Calculated properties

At the level of a collision-limit estimate on r2SCAN-D4//PBE0-D3(BJ), the gas-phase reaction ZrCpMe3 → ZrCpMe2 + Me (remark: not checked against measurements) shows a common logarithm of an upper bound on the high-pressure-limit rate constant in s⁻¹ at 400 °C of -3.6.
According to HSE06 on r2SCAN geometries, a Ga atom (with a share of the trapped electrons; neighbours O at 1.81, 1.85, 1.87 and 1.94 Å; nearest metal Ga at 2.77 Å; 3.61 Å from the defect) at an O vacancy (charge 0; the missing O was bonded to 3 Ga; nearest metals Ga at 2.1 Å, Ga at 2.1 Å, Ga at 2.3 Å, Ga at 3.0 Å and Ga at 3.2 Å) in Ga2O3 in the amorphous state (remark: such values missed their lab check; a learned potential made the glass) has a ⁷¹Ga quadrupole coupling constant (C_Q) of 22.2 MHz and a quadrupolar asymmetry parameter ηQ of 0.48.
At the HSE level, the C-Si pair (C_{Al}–Si_{Al}) in sapphire (Al2O3) (charge +1, spin 1/2, about C3 symmetry, nucleus: Al with 6 O at 1.80 to 2.14 Å, 3.12 Å from the atom with the most spin, mean of 3 alike) shows a ²⁷Al quadrupolar coupling constant of 6.59 MHz, an electric field gradient asymmetry parameter of 0.28, a site spin magnetisation (Voronoi-cell integration) of 0.007 electrons, a s contribution to the site's PAW-sphere spin magnetisation of 0.002 electrons, an atomic p spin population ρp (PAW sphere) of 0.002 electrons and a d-orbital spin population in the atom's PAW sphere of 0.001 electrons.
According to r2SCAN-D4/SMD//B3LYP-D4, HF-mediated aqueous Si-O bond scission in Si(CH2Cl)(CH3)2-OSiH3, modelling a silylated oxide or a low-k film (1 M etchant, 3 more waters treated explicitly, associative channel) (remark: this method missed its lab check; the change with temperature is unreliable) has a base-10 logarithm of the per-bond Eyring rate in s⁻¹ at 80 °C and an etchant concentration of 1 mol L⁻¹ of -2.7.
According to LC-ωPBE-D3(BJ)/SMD//B3LYP-D4, the H3PO4-promoted aqueous hydrolysis of the Si-Si bond of SiF3-SiH3 (Si cluster model) (1 M etchant, 3 more waters treated explicitly, associative channel) (remark: this method missed its lab check) has a largest free energy barrier at 25 °C measured from the reactants or any preceding minimum of 130.4 kJ mol⁻¹ and a base-10 logarithm of the per-bond Eyring rate in s⁻¹ at 25 °C and an etchant concentration of 1 mol L⁻¹ of -10.1.
At the rev-vdW-DF2 level, the band of the Hf-O stretch of O bonded to Hf and Sn (one mode per cell) at the reacting site after the step Sn-O-H* + HfCl4 → Sn-O-HfCl3* + HCl (earlier: SnCl4 binds at O-H and loses Cl as HCl, then H2O replaces the grafted group's Cl with OH, releasing HCl (three times)) on OH-terminated α-cristobalite SiO2(101) with 4.9 single Si-OH groups per nm² (in-plane cell area of 1.6 nm²) (remark: such values missed their lab check in r2SCAN+rVV10; the product may have lower forms; less sure, as it couples to atoms that were held) shows a harmonic frequency of 584 cm⁻¹.
At the LAK on r2SCAN geometries level, a Ga atom (bonded to 4 O; to 5 O without the defect; 2.36 Å from the defect) at an O vacancy with one H 2.9 Å away (charge -1; as H on metal; the missing O was bonded to 4 Ga; the metals nearest to the vacant site are Ga at 1.4 Å, Ga at 1.5 Å, Ga at 2.4 Å, Ga at 3.5 Å and Ga at 3.8 Å) in amorphous In-Ga-O with In:Ga = 1:5 (remark: such values missed their lab check; a learned potential made the glass; metals trap two of the electrons, and in HSE06 such forms are almost never as stable as charge +1) shows a ⁷¹Ga quadrupole coupling constant (C_Q) of -15.8 MHz.
According to PBEsol on HSE06 geometries, the N-Y pair (N_{O}–Y_{Hf}) in hafnon (HfSiO4) (charge 0, spin 1, about Cs symmetry, nucleus: N with 1 Si at 1.77 Å, 1 Hf at 2.23 Å and 1 Y at 2.68 Å, part of the defect and with the most spin) has an isotropic ¹⁴N hfcc of 16.1 MHz, a ¹⁴N dipolar HFCC A_dip (A∥ = A_iso + 2A_dip) of -18.3 MHz, a CQ(¹⁴N) of -4.57 MHz and a site spin magnetisation (Voronoi-cell integration) of 1.507 electrons.
At the G0W0@ωB97X-D3(BJ)//ωB97X-D3(BJ) level, gaseous Pt(CO)2(NMe3) (name: dicarbonyl(trimethylamine)platinum) (remark: not checked against measurements) shows an ionisation energy of occupied level 7, counted from the highest, degenerate levels grouped of 13.7 eV, an ionisation energy of occupied level 8, counted from the highest, degenerate levels grouped of 14.1 eV, an ionisation energy of occupied level 9, counted from the highest, degenerate levels grouped of 14.8 eV, an ionisation energy of occupied level 10, counted from the highest, degenerate levels grouped of 14.8 eV, an ionisation energy of occupied level 11, counted from the highest, degenerate levels grouped of 15.1 eV and an ionisation energy of occupied level 12, counted from the highest, degenerate levels grouped of 16.1 eV.
At the r2SCAN ΔSCF on r2SCAN+rVV10 geometries level, an O atom (in C5O5W; bonded to C; 1.7 Å above the adsorbate-free surface's top heavy atom; one of 4 alike) of reacted W(CO)6 (split into C5O5W (on Ge) and CO (on Ge)) on clean Ge(100)-p(2×2) with buckled dimers (surface concentration Γ = 0.78 nm⁻²) (remark: its lab check passed, but had no case like this; other products may be lower) shows an EB(O 1s) (adsorbate-free surface E_vac = 0, calibrated to one experimental line) of 537.58 eV.
At the r²SCAN level, silicon-doped GaSb (F-43m) with a dopant concentration of 2.7×10²⁰ atoms/cm³ (1.56% of the gallium replaced) (neutral dopants in a periodic supercell, lattice constants fixed at the undoped r2SCAN+rVV10 values, without SOC) (remark: not checked against measurements) shows a change in VBM energy due to doping, with the host atom cores as reference of -0.026 eV, a band-unfolding weight of the VBM state of 99 %, a Si contribution to the valence band maximum of 0.1 %, a dopant-induced CB edge shift (host-core reference) of -0.091 eV, a CBM spectral weight of 77 % and a Si character of the CBM of 4.1 %.
According to optB88-vdW//rev-vdW-DF2, the reaction TaH2(NH2)Cp2* → TaH(NH2)Cp2* + H* on N-terminated ε-TaN(10-11) (remark: this method puts whole depositions too far uphill; an adsorbate's ring lies on the surface, and has nearly left its metal) has a reaction energy relative to isolated adsorbed species, without coadsorbate interactions of -0.51 eV.